We ran r²SCAN+D3(BJ)-ATM on orthorhombic Rb<sub>2</sub>HfI<sub>3</sub>Cl<sub>3</sub> in Fmm2, No. 42 (remark: doubtful: it includes the strain energy of another functional's geometry) and found that its energy of mixing ΔE<sub>mix</sub> (reference states: Rb<sub>2</sub>HfCl<sub>6</sub> and Rb<sub>2</sub>HfI<sub>6</sub>, both in space group Fm-3m) is 17.49 meV per atom.